transition-state theory on r2SCAN+rVV10 run on amorphous TiO2 with 4.1 OH per 100 Å² of surface, reaction OH* + BuSH → SBu* + H2O (BuSH = butanethiol), 10 Pa gas pressure, 1.46 nm² cell (remark: this method missed its lab check on sticking probabilities; one patch of a glass that a learned potential made) finished: log10 of the net rate per site in s⁻¹, ignoring competing reactions (150 °C) = 2.1, log10 of the net rate per site in s⁻¹, ignoring competing reactions (250 °C) = 2.1, log10 of the net rate per site in s⁻¹, ignoring competing reactions (350 °C) = 2.1, log10 of the net rate per site in s⁻¹, ignoring competing reactions (450 °C) = 2.1
HSE06 run on Ga-substitutional Ge in freestanding ML GaS (remark: such sites, shapes and spins missed their lab check) finished: net spin moment (charge +1) = 0.0 μB, distance from the Ge atom to its nearest neighbour, S (charge +1) = 2.28 Å, Bader charge of the Ge atom (charge +1) = 0.91 e, net spin moment (charge 0) = 1 μB, distance from the Ge atom to its nearest neighbour, S (charge 0) = 2.33 Å, Bader charge of the Ge atom (charge 0) = 0.73 e
r2SCAN+rVV10 run on beryllium- and germanium-codoped wurtzite AlN, with 16.7% and 16.7% of cation sites occupied, respectively, 0 GPa, Al32Be8Ge8N48 quasirandom supercell, single configuration, one polar domain (remark: this method missed its lab check) finished: piezoelectric constant d33 = 3.8 pm/V, piezoelectric constant d31 = -1.5 pm/V, piezoelectric constant d15 = -1.9 pm/V, piezoelectric constant d33,f of a clamped film (along c) = 2.98 pm/V
binary-encounter-Bethe (BEB) theory on Hartree-Fock orbitals with an ωB97M-V threshold run on gaseous CHF2CN, name: difluoroacetonitrile (remark: not checked against measurements) finished: electron-impact ionization rate coefficient (Maxwellian electrons, kT = 2 eV) = 2.5e-17 m³/s, electron-impact ionization rate coefficient (Maxwellian electrons, kT = 3 eV) = 3.6e-16 m³/s, electron-impact ionization rate coefficient (Maxwellian electrons, kT = 5 eV) = 3.7e-15 m³/s, electron-impact ionization rate coefficient (Maxwellian electrons, kT = 10 eV) = 2.8e-14 m³/s
rev-vdW-DF2 run on a 6-atom Mo cluster on α-cristobalite SiO2(101) with 2.4 OSiMe3 and 2.4 OH per nm², lowest form found, unreacted with the surface (remark: the same calculation in r2SCAN+rVV10 missed its lab check; may include a change of the surface itself; an atom lies within the surface; rests on an intact structure that is metastable against reacting with the surface) finished: energy per atom relative to the bulk metal = 2.91 eV, binding energy per atom against free atoms (positive if bound) = 3.85 eV, energy to split into adsorbed clusters of 4 and 2 atoms = 4.71 eV, energy to split into adsorbed clusters of 3 and 3 atoms = 6.47 eV
r2SCAN with semicore states run on amorphous InGaZnO4 of low density (4.75 g/cm³), O atom (bonded to 2 Ga and 1 Zn at 1.81 to 2.07 Å), defect-free, quenched sample 4 (remark: such values missed their lab check; a learned potential made the glass) finished: quadrupole coupling C_Q of ¹⁷O = 4.17 MHz
scalar-relativistic r2SCAN run on neutral N atom interacting with a neutral K atom in vacuum, energetically lowest electronic state obtained finished: energy of the next electron configuration found above the lowest (0.15 Å apart) = 0.20 eV, energy of the next electron configuration found above the lowest (0.2 Å apart) = 0.05 eV, energy of the next electron configuration found above the lowest (0.25 Å apart) = 0.12 eV, energy of the next electron configuration found above the lowest (0.3 Å apart) = 0.09 eV, energy of the next electron configuration found above the lowest (0.35 Å apart) = 0.32 eV, energy of the next electron configuration found above the lowest (1.6 Å apart) = 0.43 eV
ωB97M-V/C-PCM//B3LYP-D4 run on oxidation in water of the germanium–hydrogen bond of Ge(GeH3)2F-H, a cluster representing germanium, by H2O2, multistep oxidation in 1 M etchant with 3 extra explicit solvent waters (remark: this method missed its lab check; in ωB97M-V/SMD it lies below a neighboring minimum, so is no barrier from that side) finished: Gibbs energy of the first transition state relative to the separated reactants (Ge-O forms and 2 H transfers, 25 °C) = 72.0 kJ/mol
rev-vdW-DF2 run on R-type H-MoTe2 homobilayer with AbA BcB registry, biaxial strain ε = +2%, site order: bottom to top, uppercase = anion (remark: not checked against measurements; sensitive to the choice of valence shells) finished: interlayer spacing between the facing atomic planes = 3.384 Å
RPBE run on asymmetric 61.9° grain boundary (1 -5 5)/(-7 -1 1) (Σ17) in L12 Zr3Al (remark: not checked against measurements; may depend on the cell's size) finished: grain boundary energy = 0.65 J/m²
LDA on r2SCAN+rVV10 geometries run on a free-standing (111) film of 4 cation layers cut from cubic (Fm-3m) ZrO2, bare, held to its symmetry (remark: not checked against measurements; keeps its phase only while its symmetry is held) finished: surface energy (mean of both faces) = 1.3 J/m², energy relative to the bulk monoclinic (P21/c) phase = 537.0 meV per cation, magnitude of the difference between its faces' vacuum levels = 0.00 eV
PBE0-D3(BJ)//ωB97X-D3(BJ) run on electron-impact dissociative attachment of BiH2 gas forming BiH and H⁻ (remark: not checked against measurements) finished: thermochemical threshold energy at 0 K = 1.52 eV
PBEsol ΔSCF on r2SCAN+rVV10 geometries run on (-111)-oriented monoclinic HfO2 after surface hydroxylation (2.3 × 10¹⁴ terminal and 2.3 × 10¹⁴ bridging OH groups/cm²), C atom (bonded to 3 H and S) of intact adsorbed MeSH, adsorbed at a surface density of 0.76 × 10¹⁴ per cm² (remark: not checked against measurements) finished: core-level C 1s binding-energy shift (relative to C bonded to 3 H and S in gaseous MeSH) = -1.22 eV
PBEsol run on rocksalt TiN, N-vacancy-assisted migration of N-site O, path: the lowest for long-range travel (remark: not checked against measurements) finished: migration barrier = 3.25 eV
LDA run on AlN with 16.7% cation-site Sc doping in the layered-hexagonal (h-BN-type) phase, layers held planar, in-plane lattice fixed to that of wurtzite (0001) at +1% biaxial strain, one Al40Sc8N48 special quasirandom structure (remark: not checked against measurements) finished: energy relative to the wurtzite film = 217.7 meV per formula unit
PBEsol run on anatase TiO2 supercell of 8 formula units with 1 Ba substituting for Ti and 2 F for O, most stable of the configurations tested, unstressed P-42m structure (remark: not checked against measurements) finished: lowest zone-center optical phonon (24-atom cell, no LO-TO splitting) = 56 cm-1, highest zone-center optical phonon (24-atom cell, no LO-TO splitting) = 814 cm-1
ωB97M-V/SMD//B3LYP-D4 run on intermediate in the aqueous cleavage of the Ge-S bond of Ge(OH)3-SGeH3 (a cluster model of sulfur-passivated germanium) by HF2⁻, 3 further explicit waters, etchant at 1 mol/L, associative path; at this point: adduct finished: Ge-S Wiberg bond order (bond to the leaving group) = 0.90, intrinsic atomic orbital charge on the central Ge = 1.52 e, intrinsic atomic orbital charge on the leaving S = -0.48 e, Ge-F Wiberg bond order (new bond) = 0.40
r2SCAN+rVV10 run on BPSG oxide with atomic ratios B/Si = 3/14 and P/Si = 2/14 (simulation cell Si28B6P4O75), one triplet O2 molecule, energetically preferred site in one glass model, centered 3.11 Å from the nearest atom of the unperturbed network, closest approach O–O at 3.05 Å, guest at rest (remark: the glass is a bond-switching model; the search can miss sites where the gas takes an electron or reacts) finished: harmonic wavenumber of the guest with the glass held still (highest mode) = 1630 cm-1, harmonic wavenumber of the guest with the glass held still (2nd highest mode) = 100 cm-1, harmonic wavenumber of the guest with the glass held still (3rd highest mode) = 90 cm-1, harmonic wavenumber of the guest with the glass held still (4th highest mode) = 50 cm-1, harmonic wavenumber of the guest with the glass held still (5th highest mode) = 30 cm-1
r2SCAN run on non-crystalline Ga2O3, O atom (bonded to 3 Ga; 2.67 Å from the defect) (the higher in coupling of 2 such) at an O vacancy holding two H (charge 0; as two H on metals; the missing O was bonded to 3 Ga; nearest metals Ga at 1.8 Å, Ga at 1.8 Å, Ga at 2.5 Å, Ga at 3.1 Å and Ga at 3.5 Å) (remark: such values missed their lab check; a learned potential made the glass) finished: quadrupole coupling C_Q of ¹⁷O = 5.73 MHz, field-gradient asymmetry η = 0.43
r2SCAN+rVV10 run on initially bare Al(110), after adsorbing 1.1 Br per nm², removal of one surface atom as AlBr(g), 0.90 nm² cell (remark: not checked against measurements; an upper bound) finished: removal energy (at the easiest site found, with any ligands taken from the surface) = 2.62 eV
HSE06-D3(BJ)//r2SCAN+rVV10 run on amorphous Al2O3 with 7.2 OH per 100 Å² of surface, reaction O-H* + MoOCl4 → O-MoOCl3* + HCl at a full inhibitor layer of ethanol (bound by EtOH + OH* → C2H5O* + H2O; 5.4 per nm²), 1.11 nm² supercell (remark: not checked against measurements; one patch of a glass that a learned potential made; the separated products may be too high; the slab has a lower form) finished: reaction energy (from the separated reactants to the separated products) = -0.55 eV
RPBE//rev-vdW-DF2 run on the reaction POF3* → PF3* + O* on Rh(111) (remark: the reactant is unbound in this method, so this means little) finished: activation barrier from the adsorbed reactant = 0.09 eV
harmonic transition-state theory on rev-vdW-DF2 run on Al(CH3)Cl2* dissociation to Al(CH3)Cl* + Cl* at the (111) surface of molybdenum (remark: this method missed its lab check on barriers) finished: log10 of the forward rate constant in s⁻¹ (200 °C) = 9.5, log10 of the forward rate constant in s⁻¹ (300 °C) = 10.0, log10 of the forward rate constant in s⁻¹ (400 °C) = 10.3, log10 of the backward rate constant in s⁻¹ (300 °C, per site at unit coverages) = 8.3, log10 of the reaction probability per collision from the gas (300 °C) = 0.0
RPBE ΔSCF on r2SCAN+rVV10 geometries run on pristine (001) facet of C54-type TiSi2, Cl atom (bonded to Ta, and to Ti of the surface; one of 4 alike) of intact adsorbed TaCl5, adsorbed at a surface density of 0.64 × 10¹⁴ per cm² (remark: its lab check passed, but had no case like this; the thin slab distorts; the surface is metastable, as it has a lower form; at best metastable, as a reacted form is lower) finished: core-level Cl 2p3/2 binding energy (from the Fermi level, calibrated to one measured line) = 198.63 eV
r2SCAN run on RuSi (space group Pm-3m), carbon trapped by the ruthenium vacancy, 2 Si and 3 Ru around the carbon atom finished: Bader charge of C = -1.96 e, Bader volume of C = 11.5 Å³
PBEsol (partly with r2SCAN force constants) + T-matrix and Boltzmann transport run on zincblende AlAs (space group F-43m), P-for-Al substitution, N_defect = 1e20 cm^-3, charge state +2, free-carrier scattering omitted (remark: the same calculation in r2SCAN missed its lab check on dopants that give free carriers; the defect's scattering is probably a little low) finished: mean phonon-defect scattering rate from the force-constant change alone (0.5 THz) = 0.0039 ns⁻¹, mean phonon-defect scattering rate from the force-constant change alone (1 THz) = 0.12 ns⁻¹, mean phonon-defect scattering rate from the force-constant change alone (1.5 THz) = 1.0 ns⁻¹, mean phonon-defect scattering rate from the force-constant change alone (2 THz) = 14 ns⁻¹, mean phonon-defect scattering rate from the force-constant change alone (3 THz) = 58 ns⁻¹, mean phonon-defect scattering rate from the force-constant change alone (4 THz) = 52 ns⁻¹
CCSD(T)//PBE0-D3(BJ) run on gas-phase reaction SbMe3 + H2O → SbMe2(OH) + CH4 (remark: not checked against measurements) finished: reaction enthalpy at 298 K = -39.5 kJ/mol
RPBE + Boltzmann transport with electron-phonon scattering run on Ca2N (space group R-3m) (remark: the same calculation in r2SCAN missed its lab check; without dispersion, so weakly bound layers or chains may lie too far apart) finished: phonon-limited resistivity at 295 K (along a) = 9.20 μΩ cm, phonon-limited resistivity at 295 K (along c) = 160 μΩ cm, phonon-limited resistivity at 295 K (from the conductivity's mean over directions) = 13.4 μΩ cm, electron mean free path at 295 K, as ρλ over the phonon-limited resistivity = 22.7 nm
ωB97M-V//ωB97X-D3(BJ) run on the gas-phase dissociative electron attachment e⁻ + PtO → Pt + O⁻ (remark: not checked against measurements; unsure, as CCSD(T) disagrees; includes a large, rough spin-orbit shift; a ground state's spin is unsure) finished: thermochemical threshold energy at 0 K = 2.20 eV
optB88-vdW//rev-vdW-DF2 run on splitting of surface-bound Ta(NH3)F5 into surface-bound TaF5 and NH3 on the nitrogen-terminated (10-11) face of the epsilon phase of TaN (remark: the same calculation in rev-vdW-DF2 missed its lab check; the barrier may be far too high, as the path may not begin at the reactant's lowest pose) finished: activation barrier from the adsorbed reactant = 1.31 eV
harmonic transition-state theory on RPBE//rev-vdW-DF2 run on the reaction BHN(C(CH3)(NCH3))(CH3)* → Me-amd* + BH* on Cu(111), Me-amd: N,N'-dimethylacetamidinate finished: log10 of the forward rate constant in s⁻¹ (200 °C) = -0.2, log10 of the forward rate constant in s⁻¹ (300 °C) = 2.1, log10 of the forward rate constant in s⁻¹ (400 °C) = 3.8, log10 of the backward rate constant in s⁻¹ (300 °C, per site at unit coverages) = 9.1
LDA run on wurtzite Al0.75Sc0.25N with Mg on 6.25% of the cation sites and compensating vacancies on 2.08% of the N sites, stress-free, one quasi-random Al33Sc12Mg3N47 cell, single domain (remark: not checked against measurements) finished: piezoelectric constant e33 = 2.69 C/m², piezoelectric constant e31 = -0.75 C/m², piezoelectric constant e15 = -0.28 C/m², piezoelectric constant e31,f of a clamped film = -2.46 C/m²